Compound & Symmetry & Method & Mean hole effective mass m$_h$* [m_e] \\
\hline
BiBaO$_2$Cl & Cmcm, no. 63 & r²SCAN+rVV10, averaged at 300 K & 2.76 \\
CuAuGa2O4 & P-6m2 & r²SCAN, averaged at 300 K, over all directions & 0.73 \\
Dy$_3$NTe$_3$ & P2$_1$/c, no. 14 & r²SCAN+rVV10, without spin-orbit coupling, averaged at 300 K, over all directions & 0.45 \\
Pb2CoWO6 & C2/m & r²SCAN+rVV10, without spin-orbit coupling, averaged at 300 K, over all directions & 5.88 \\
ZnCd$_2$S$_3$ & Imm2, no. 44 & r²SCAN+rVV10, without spin-orbit coupling, averaged at 300 K, over all directions & 0.77 \\
LiGaSe2 & Pna21 & r²SCAN+rVV10, averaged at 300 K & 0.88 \\
SnTi$_2$CaO$_6$ & Amm2, no. 38 & r²SCAN, averaged at 300 K, over all directions & 1.25 \\
MgTe & F-43m & r²SCAN, without spin-orbit coupling, averaged at 300 K, over all directions & 0.98 \\
2H-cadmium iodide & P$\bar{3}$m1, no. 164 & r²SCAN+rVV10, without spin-orbit coupling, averaged at 300 K, over all directions & 0.91 \\
α-germanium nitride & - & r²SCAN+rVV10, without spin-orbit coupling, averaged at 300 K, over all directions & 1.47 \\
TlTbSe2 & R-3m & r²SCAN, averaged at 300 K, over all directions & 0.28 \\
MoSr$_3$O$_6$ & R$\bar{3}$, no. 148 & r²SCAN+rVV10, without spin-orbit coupling, averaged at 300 K, over all directions & 5.72 \\
CuTbTe$_2$ & P3m1, no. 156 & r²SCAN, averaged at 300 K, over all directions & 0.44 \\
InSiS$_3$ & P$\bar{3}$1m, no. 162 & r²SCAN, averaged at 300 K, over all directions & 1.69 \\
AlAgTeS & Cc, no. 9 & r²SCAN+rVV10, without spin-orbit coupling, averaged at 300 K, over all directions & 0.67 \\
barium indate (Ba$_2$In$_2$O$_5$) & Ima2, no. 46 & r²SCAN+rVV10, averaged at 300 K & 0.73 \\